{"compound": "Nb(110)/LuVO4(110) contact", "method": "r2SCAN+rVV10 with HSE06 band edges", "remark": "this method failed a lab check: a barrier's change between two metals on one substrate", "Ec − EF at the interface [eV]": 0.49, "EF − Ev at the interface [eV]": 3.93}
{"compound": "LaPt2(111) on an IrF3(01-12) substrate", "method": "r2SCAN+rVV10", "remark": "this method failed a lab check: work of separation", "work of separation per unit area [J m⁻²]": 3.15}